crystal & symmetry & system & functional & remark & calculated HOMO-LUMO gap [eV] \\
\hline
monoclinic ordered InP$_{0.2}$As$_{0.6}$Sb$_{0.2}$ & Cm & neutral Sb$_\text{As}$ (site 1 of 3), simulation box of 30 atoms & PBE+D3 & - & 0.119 \\
Al4AsSb3 & I-42m & Pb substituting for Al, 25% Pb & optB88-vdW & - & 0.000 \\
Cd3TeO6 & P21/c & In substituting for Cd (7-fold site), 8.33% In & TPSS & - & 0.000 \\
triclinic ordered In$_{0.6}$Al$_{0.4}$P$_{0.8}$Sb$_{0.2}$ & P1 & neutral V$_\text{In}$ (next to 4 P), simulation box of 30 atoms & r²SCANh & doubtful: the step to a band edge, which was taken from another method's bands, may not hold here & 0.000 \\
ordered BiSbSe$_{0.5}$Te$_{2.5}$ & - & neutral Te$_\text{Bi}$ (next to 1 Se and 5 Te) in a sheet, simulation box of 20 atoms & HSE06 & - & 0.000 \\
Na3NO3 & I4cm & - & PBE0@PBE & - & 3.607 \\
trigonal Zr$_{2}$HfS$_{5}$Se & P3m1 & As$_\text{Se}$, 1-in-4 replacement & HSE06 & - & 0.000 \\
orthorhombic GaAl$_{2}$BNP$_{3}$ & Amm2 & C$_\text{N}$, 1-in-4 replacement & GGA-PBEsol & - & 0.000 \\
anatase TiO2 & I41/amd & V substituting for Ti, under +0.75% of biaxial strain in the (001) plane, 25% V & PBE+U & - & 1.752 \\
trigonal Se & P3221 & As substituting for Se, 1 in 27 & LDA & doubtful: it relaxed to a cell whose proportions differ from the given one's by over 8% & 0.000 \\
hexagonal Mo$_{3}$KS$_{3}$ & P6$_{3}$/m & Nb$_\text{Mo}$, 1-in-12 replacement & GGA-PBEsol & - & 0.000 \\
monoclinic AlGa$_{5}$AsSb$_{5}$ & Cm & - & GGA-PBEsol & - & 0.025 \\
tetragonal ordered Sn$_{0.1}$Si$_{0.4}$Ge$_{0.5}$ & I-4m2 & neutral F$_\text{i}$, simulation box of 30 atoms & LDA & - & 0.000 \\
tetragonal ordered Sn$_{0.2}$Si$_{0.3}$Ge$_{0.5}$ & I-4m2 & neutral V$_\text{Sn}$, simulation box of 30 atoms & SCAN & - & 0.000 \\
Ga5AlN4As2 & P3m1 & neutral As-on-N antisite (site 3 of 4), 36-atom cell & r²SCAN & - & 0.000 \\
Si & Ia-3 & Ga substituting for Si, 1 in 32 & GGA-PBE & - & 0.000 \\
Ge2Si9C & P3m1 & - & HSE06 & - & 0.000 \\
monoclinic ordered Cd$_{0.6}$Hg$_{0.4}$Se$_{0.4}$Te$_{0.6}$ & Cm & neutral Te$_\text{Se}$ (next to 4 Cd), simulation box of 30 atoms & PBE+D4 & - & 0.000 \\
WMo3S3Se5 & P3m1 & Cl substituting for S (site 3 of 3), 1 in 9 & PBE+D3(BJ) & - & 0.000 \\
tetragonal ordered Sn$_{0.75}$Si$_{0.25}$ & P-4m2 & neutral V$_\text{Sn}$ (next to 4 Sn), simulation box of 32 atoms & LDA & - & 0.000 \\
trigonal HgCd$_{2}$S$_{2}$Se & P3m1 & Bi$_\text{Se}$, 1-in-4 replacement & WC & doubtful: the moment doesn't fit the electron count, so bands are partly filled on this k-mesh & 0.000 \\
CuAu-ordered GaP$_{0.5}$As$_{0.5}$ & P-4m2 & Ge$_\text{Ga}$, 12.5% Ge doping & GGA-PBE & - & 0.000 \\
tetragonal Ga$_{2}$SbBi & I-42d & Sn$_\text{Bi}$, 1-in-8 replacement & GGA-PBE & - & 0.000 \\
trigonal PbGeCSi & P3m1 & As$_\text{Si}$ (4-fold site), 25% As-doped, under -2.4% (0001) epitaxial strain & GGA-PBEsol & - & 0.000 \\